First-principles data

| compound | case | method | remark | result |
|---|---|---|---|---|
| HfO$_2$:Sn (Pca2₁, Sn on 6.25% of cation sites) | (001) film at +2% biaxial strain, one quasi-random Hf30Sn2O64 cell, uniform polarization reversal with the polar and spacer layers swapping roles | r²SCAN | not checked against measurements | activation barrier for ferroelectric switching 5.2 meV per formula unit; reaction energy of polarization switching, E$_{final}$ − E$_{initial}$, without dopant rearrangement 0.0 meV per formula unit; P$_{sp}$ (half the switching charge along c) 39.6 μC/cm² |
| ZrO$_2$:Ce (Pca2₁, Ce on 12.5% of cation sites) | (111) film at +2% biaxial strain, one quasi-random Zr28Ce4O64 cell, uniform polarization reversal through the tetragonal structure | r²SCAN | not checked against measurements; probably an upper bound | activation barrier for ferroelectric switching 14.9 meV per formula unit |
| Pca2₁ ZrO$_2$ with 6.25% La on cation sites, compensated by vacancies on 1.56% of O sites | (111) film at +1% biaxial strain, one quasi-random Zr30La2O63 cell, lowest unconstrained path found for polarization reversal in 32 formula units | PBEsol | not checked against measurements | activation barrier for ferroelectric switching 35.1 meV per formula unit |
| Pca2₁ HfO$_2$ with an uncompensated oxygen-vacancy concentration of 3.12% of the O sublattice | (111) film at 0% biaxial strain, Hf32O62 cell, uniform polarization reversal through the tetragonal structure | PBEsol | not checked against measurements | activation barrier for ferroelectric switching 78.2 meV per formula unit; reaction energy of polarization switching, E$_{final}$ − E$_{initial}$, without dopant rearrangement 0.0 meV per formula unit; P$_{sp}$ (half the switching charge along c) 55.8 μC/cm² |
| Pca2₁ HfO$_2$ with 12.5% Sc on cation sites, compensated by vacancies on 3.12% of O sites | (111) film at 0% biaxial strain, one quasi-random Hf28Sc4O62 cell, uniform polarization reversal with the polar and spacer layers swapping roles | HSE06 on r2SCAN+rVV10 geometries | not checked against measurements; the band's highest image may be no saddle | activation barrier for ferroelectric switching 56.0 meV per formula unit |
| wurtzite ZnO with Ca on 25% of the cation sites | (0001) film at +3% biaxial strain, one quasi-random Zn36Ca12O48 cell, uniform polarization reversal through the layered hexagonal structure | HSE06 on r2SCAN+rVV10 geometries | not checked against measurements | activation barrier for ferroelectric switching 91.6 meV per formula unit |
| polar orthorhombic (Pca21) ZrO2 with Ge on 3.12% of the cation sites and Ce on 3.12% of the cation sites | stress-free, one quasi-random Zr30GeCeO64 cell, lowest unconstrained path found for polarization reversal in 32 formula units | PBEsol | not checked against measurements | activation barrier for ferroelectric switching 15.3 meV per formula unit |
| ZrO$_2$:Sn (Pca2₁, Sn on 6.25% of cation sites) | (001) film at +2% biaxial strain, one quasi-random Zr30Sn2O64 cell, uniform polarization reversal with oxygen crossing the cation planes, through Pbcm | r²SCAN | not checked against measurements | activation barrier for ferroelectric switching 168.9 meV per formula unit; reaction energy of polarization switching, E$_{final}$ − E$_{initial}$, without dopant rearrangement 0.3 meV per formula unit; P$_{sp}$ (half the switching charge along c) 77.1 μC/cm² |
| polar orthorhombic HfO$_2$ (space group Pca2_1) with 3.12% of the cations replaced by Mg and 3.12% by Mo | stress-free, one quasi-random Hf30MgMoO64 cell, uniform polarization reversal with oxygen crossing the cation planes, through Pbcm | LDA | not checked against measurements | activation barrier for ferroelectric switching 156.8 meV per formula unit; reaction energy of polarization switching, E$_{final}$ − E$_{initial}$, without dopant rearrangement -0.5 meV per formula unit; P$_{sp}$ (half the switching charge along c) 68.1 μC/cm² |
| polar orthorhombic HfO$_2$ (space group Pca2_1) with 3.12% of the cations replaced by Ba and 3.12% by Mo | stress-free, one quasi-random Hf30BaMoO64 cell, uniform polarization reversal through the tetragonal structure | HSE06 on r2SCAN+rVV10 geometries | not checked against measurements | activation barrier for ferroelectric switching 40.1 meV per formula unit |
| magnesium- and hafnium-codoped wurtzite AlN, with 16.7% and 16.7% of cation sites occupied, respectively | (0001) film at -3% biaxial strain, one quasi-random Al32Mg8Hf8N48 cell, lowest unconstrained path found for polarization reversal in 48 formula units | HSE06 on r2SCAN+rVV10 geometries | not checked against measurements | activation barrier for ferroelectric switching 66.2 meV per formula unit |
| calcium- and hafnium-codoped wurtzite AlN, with 8.33% and 8.33% of cation sites occupied, respectively | (0001) film at -2% biaxial strain, one quasi-random Al40Ca4Hf4N48 cell, lowest unconstrained path found for polarization reversal in 48 formula units | r2SCAN+rVV10 | not checked against measurements | activation barrier for ferroelectric switching 80.6 meV per formula unit |
| gallium- and yttrium-codoped wurtzite AlN, with 4.17% and 4.17% of cation sites occupied, respectively | stress-free, one quasi-random Al44Ga2Y2N48 cell, uniform polarization reversal through the layered hexagonal structure | r²SCAN | not checked against measurements | activation barrier for ferroelectric switching 246.2 meV per formula unit; reaction energy of polarization switching, E$_{final}$ − E$_{initial}$, without dopant rearrangement 0.8 meV per formula unit |
| polar orthorhombic Hf$_{0.5}$Zr$_{0.5}$O$_2$ (space group Pca2_1) with 12.5% of the cations replaced by Sc and 6.25% by W | stress-free, one quasi-random Hf13Zr13Sc4W2O64 cell, uniform polarization reversal through the tetragonal structure | LDA | not checked against measurements; the tetragonal structure is distorted | activation barrier for ferroelectric switching 43.8 meV per formula unit; reaction energy of polarization switching, E$_{final}$ − E$_{initial}$, without dopant rearrangement 0.6 meV per formula unit; P$_{sp}$ (half the switching charge along c) 54.7 μC/cm² |
| polar orthorhombic (Pca21) ZrO2 with C on 1.56% of the anion sites and compensating vacancies on 1.56% of the O sites | stress-free, Zr32CO62 cell, uniform polarization reversal through the tetragonal structure | PBEsol | not checked against measurements | activation barrier for ferroelectric switching 17.4 meV per formula unit; reaction energy of polarization switching, E$_{final}$ − E$_{initial}$, without dopant rearrangement -0.1 meV per formula unit; P$_{sp}$ (half the switching charge along c) 47.0 μC/cm² |
| polar orthorhombic (Pca21) ZrO2 with Zn on 6.25% of the cation sites and Mo on 6.25% of the cation sites | stress-free, one quasi-random Zr28Zn2Mo2O64 cell, uniform polarization reversal with oxygen crossing the cation planes, through Pbcm | PBEsol | not checked against measurements | activation barrier for ferroelectric switching 112.7 meV per formula unit; reaction energy of polarization switching, E$_{final}$ − E$_{initial}$, without dopant rearrangement 3.8 meV per formula unit; P$_{sp}$ (half the switching charge along c) 68.8 μC/cm² |
| wurtzite ZnO alloyed with Cd at 8.33% of the cation sites | (0001) film at +2% biaxial strain, one quasi-random Zn44Cd4O48 cell, lowest unconstrained path found for polarization reversal in 48 formula units | r²SCAN | not checked against measurements | activation barrier for ferroelectric switching 50.9 meV per formula unit |
| ferroelectric orthorhombic ZrO$_2$ (space group Pca21) with 6.25% of the anion sites occupied by Se | stress-free, Zr32O60Se4 cell, uniform polarization reversal through the tetragonal structure | PBEsol | not checked against measurements; the tetragonal structure is no minimum here, so the path may pass by others | activation barrier for ferroelectric switching 188.5 meV per formula unit; reaction energy of polarization switching, E$_{final}$ − E$_{initial}$, without dopant rearrangement -0.1 meV per formula unit; P$_{sp}$ (half the switching charge along c) 61.5 μC/cm² |
| wurtzite BeO alloyed with Mg at 25% of the cation sites | stress-free, one quasi-random Be36Mg12O48 cell, uniform polarization reversal through the layered hexagonal structure | PBEsol | not checked against measurements | activation barrier for ferroelectric switching 233.1 meV per formula unit; reaction energy of polarization switching, E$_{final}$ − E$_{initial}$, without dopant rearrangement 6.7 meV per formula unit |
| wurtzite AlN with Mg on 8.33% of the cation sites and Si on 8.33% of the cation sites | (0001) film at -1% biaxial strain, one quasi-random Al40Mg4Si4N48 cell, uniform polarization reversal through the layered hexagonal structure | PBEsol | not checked against measurements | activation barrier for ferroelectric switching 459.3 meV per formula unit; reaction energy of polarization switching, E$_{final}$ − E$_{initial}$, without dopant rearrangement 2.0 meV per formula unit; P$_{sp}$ (half the switching charge along c) 139.0 μC/cm² |
| lithium- and phosphorus-codoped wurtzite GaN, with 8.33% and 8.33% of cation sites occupied, respectively | stress-free, one quasi-random Ga40Li4P4N48 cell, uniform polarization reversal through the layered hexagonal structure | LDA | not checked against measurements | activation barrier for ferroelectric switching 344.8 meV per formula unit; reaction energy of polarization switching, E$_{final}$ − E$_{initial}$, without dopant rearrangement 8.4 meV per formula unit; P$_{sp}$ (half the switching charge along c) 138.8 μC/cm² |
| Pca2₁ Hf$_{0.5}$Zr$_{0.5}$O$_2$ with 6.25% Sr on cation sites, compensated by vacancies on 3.12% of O sites | (111) film at 0% biaxial strain, one quasi-random Hf15Zr15Sr2O62 cell, lowest unconstrained path found for polarization reversal in 32 formula units | PBEsol | not checked against measurements | activation barrier for ferroelectric switching 26.4 meV per formula unit |
| Pca2₁ HfO$_2$ with 6.25% Y on cation sites, compensated by vacancies on 1.56% of O sites | (111) film at -2% biaxial strain, one quasi-random Hf30Y2O63 cell, lowest unconstrained path found for polarization reversal in 32 formula units | PBEsol | not checked against measurements | activation barrier for ferroelectric switching 33.3 meV per formula unit |
| wurtzite Al0.67Sc0.33N with Ca on 4.17% of the cation sites and Hf on 4.17% of the cation sites | stress-free, one quasi-random Al28Sc16Hf2Ca2N48 cell, uniform polarization reversal through the layered hexagonal structure | LDA | not checked against measurements | activation barrier for ferroelectric switching 32.7 meV per formula unit; reaction energy of polarization switching, E$_{final}$ − E$_{initial}$, without dopant rearrangement 12.0 meV per formula unit; P$_{sp}$ (half the switching charge along c) 99.1 μC/cm² |
| Pca2₁ HfO$_2$ with 6.25% La on cation sites, compensated by vacancies on 1.56% of O sites | (111) film at -2% biaxial strain, one quasi-random Hf30La2O63 cell, uniform polarization reversal with the polar and spacer layers swapping roles | r2SCAN+rVV10 | not checked against measurements | activation barrier for ferroelectric switching 68.2 meV per formula unit; reaction energy of polarization switching, E$_{final}$ − E$_{initial}$, without dopant rearrangement 33.2 meV per formula unit; P$_{sp}$ (half the switching charge along c) 52.6 μC/cm²; spontaneous polarization P$_s$ perpendicular to the film plane 31.3 μC/cm² |
| polar orthorhombic (Pca21) ZrO2 with Al on 12.5% of the cation sites and compensating vacancies on 3.12% of the O sites, with the dopants clustered on neighbouring sites | stress-free, Zr28Al4O62 cell, lowest unconstrained path found for polarization reversal in 32 formula units | LDA | not checked against measurements | activation barrier for ferroelectric switching 32.0 meV per formula unit |
| wurtzite-type ZnO containing 8.33 at.% substitutional selenium on an anion basis | stress-free, Zn48O44Se4 cell, uniform polarization reversal through the layered hexagonal structure | r²SCAN | not checked against measurements | activation barrier for ferroelectric switching 180.3 meV per formula unit; reaction energy of polarization switching, E$_{final}$ − E$_{initial}$, without dopant rearrangement 0.0 meV per formula unit; P$_{sp}$ (half the switching charge along c) 81.3 μC/cm² |
| Pca2₁ Hf$_{0.75}$Zr$_{0.25}$O$_2$ with 6.25% Mg on cation sites, compensated by vacancies on 3.12% of O sites | stress-free, one quasi-random Hf23Zr7Mg2O62 cell, uniform polarization reversal with the polar and spacer layers swapping roles | HSE06 on r2SCAN+rVV10 geometries | not checked against measurements | activation barrier for ferroelectric switching 57.2 meV per formula unit |
| wurtzite GaN with Mg on 25% of the cation sites and Ge on 25% of the cation sites | stress-free, one quasi-random Ga24Mg12Ge12N48 cell, uniform polarization reversal through the layered hexagonal structure | PBEsol | not checked against measurements | activation barrier for ferroelectric switching 351.0 meV per formula unit; reaction energy of polarization switching, E$_{final}$ − E$_{initial}$, without dopant rearrangement 14.9 meV per formula unit; P$_{sp}$ (half the switching charge along c) 129.5 μC/cm² |
| polar orthorhombic ZrO$_2$ (space group Pca2_1) with 3.12% of the cations replaced by Zn and 3.12% by Mo | stress-free, one quasi-random Zr30ZnMoO64 cell, uniform polarization reversal with the polar and spacer layers swapping roles | r²SCAN | not checked against measurements; another path to the same state is lower | activation barrier for ferroelectric switching 57.1 meV per formula unit |
| w-Zn$_{0.67}$Mg$_{0.33}$O with Na at 8.33% of the metal sites and charge-balancing vacancies at 4.17% of the O sites | stress-free, one quasi-random Zn28Mg16Na4O46 cell, lowest unconstrained path found for polarization reversal in 48 formula units | r²SCAN | not checked against measurements | activation barrier for ferroelectric switching 49.6 meV per formula unit |
| Pca2₁ Hf$_{0.5}$Zr$_{0.5}$O$_2$ with 6.25% Ca on cation sites, compensated by vacancies on 3.12% of O sites | (001) film at 0% biaxial strain, one quasi-random Hf15Zr15Ca2O62 cell, uniform polarization reversal with the polar and spacer layers swapping roles | PBEsol | not checked against measurements | activation barrier for ferroelectric switching 55.9 meV per formula unit; reaction energy of polarization switching, E$_{final}$ − E$_{initial}$, without dopant rearrangement 43.8 meV per formula unit; P$_{sp}$ (half the switching charge along c) 45.1 μC/cm² |